[DFT (r2SCAN)] Ni2MgO4 (space group Cmcm), Co at the Ni position, sublattice concentration 1/12: lattice parameter along the a axis = 2.860 angstrom, length of lattice vector b = 9.297 angstrom, length of lattice vector c = 9.289 angstrom, doped-site bond distance d_avg, averaged over the 6 nearest neighbours = 1.898 angstrom, volumetric strain based on volume per atom = 0.126 %
[DFT (r2SCAN)] GaNi2Ca2C (space group Immm): lattice parameter along the a axis = 3.995 angstrom, length of lattice vector b = 6.080 angstrom, length of lattice vector c = 8.789 angstrom
[DFT (r2SCAN)] Ag2KRb3Sb2 (space group Pm), Te at the Sb position (site 2 of 2), sublattice concentration 1/8: lattice parameter along the a axis = 6.707 angstrom, length of lattice vector b = 6.466 angstrom, length of lattice vector c = 7.094 angstrom, doped-site bond distance d_avg, averaged over the 2 nearest neighbours = 2.833 angstrom, volumetric strain based on volume per atom = 0.374 %
[DFT (r2SCAN)] Mg2Ga (space group P-62m), Cd substituting for Mg (next to 6 Ga and 6 Mg), 1 in 24: lattice parameter along the a axis = 5.472 angstrom, length of lattice vector c = 4.626 angstrom, doped-site bond distance d_avg, averaged over the 12 nearest neighbours = 3.094 angstrom, volumetric strain based on volume per atom = 0.226 %
[DFT (r2SCAN)] Sn2CuPd (space group P-3m1): lattice parameter along the a axis = 4.096 angstrom, length of lattice vector c = 5.321 angstrom, density = 8.750 g/cm³, mean nearest-neighbour (NN) spacing = 2.677 angstrom, min. internuclear distance = 2.661 angstrom
[DFT (r2SCAN)] AlCoFe (space group P3m1): lattice parameter along the a axis = 4.014 angstrom, length of lattice vector c = 5.003 angstrom
[DFT (r2SCAN)] AlCu6Ni (space group P4/mmm), Au at the Cu position (next to 2 Al, 8 Cu and 2 Ni), sublattice concentration 1/24: lattice parameter along the a axis = 3.639 angstrom, length of lattice vector c = 7.113 angstrom, doped-site bond distance d_avg, averaged over the 12 nearest neighbours = 2.612 angstrom, volumetric strain based on volume per atom = 1.825 %
[DFT (r2SCAN)] Cu3SbS4 (space group Pmn21), Te at the Sb position, sublattice concentration 1/4: lattice parameter along the a axis = 7.538 angstrom, length of lattice vector b = 6.534 angstrom, length of lattice vector c = 6.298 angstrom, doped-site bond distance d_avg, averaged over the 4 nearest neighbours = 2.636 angstrom, volumetric strain based on volume per atom = 0.202 %